Simulation summary

When tin incorporated on the indium sublattice in Y2ScInN4 in I-4m2, No. 119 (on 1 of 4 sublattice sites) is calculated with PET-MAD-S 1.6 (machine-learned potential), the substitution energy is 0.35 eV.
We ran PET-OMat-S (machine-learned potential) on titanium incorporated on the zirconium sublattice in cubic Laves phase ZrMo2 (on 1 of 8 sublattice sites) and found that its substitution energy is 0.49 eV.
We ran rev-vdW-DF2 on antimony incorporated on the silicon sublattice (next to 3 Si and 1 Sn) in ordered Sn0.25Si0.75 in R3m, No. 160 (on 1 of 21 sublattice sites) (remark: doubtful: it includes the strain energy of another functional's geometry) and found that its substitution energy is 0.51 eV.
We ran r2SCAN on indium incorporated on the aluminum sublattice in GaAlPAs in Pmm2, No. 25 (on 1 of 8 sublattice sites) and found that its substitution energy is 0.75 eV.
When yttrium incorporated on the calcium sublattice in CaCu5 in P6/mmm, No. 191 (on 1 of 6 sublattice sites) is calculated with PET-MAD-S 1.6 (machine-learned potential), the substitution energy is -0.43 eV.
We ran PBEsol on nitrogen incorporated on the carbon sublattice in Ti4Al2BC in P-3m1, No. 164 (on 1 of 4 sublattice sites) and found that its substitution energy is -2.36 eV.
We ran LDA on hafnium incorporated on the zirconium sublattice in BaSrZrTiO6 in P4_2/m, No. 84 (on 1 of 4 sublattice sites) (remark: doubtful: it includes the strain energy of another functional's geometry) and found that its substitution energy is -0.41 eV.
We ran PBEsol on bismuth incorporated on the tin sublattice in NaCl-type tin monophosphide (on 1 of 16 sublattice sites) (remark: doubtful) and found that its substitution energy is 0.36 eV.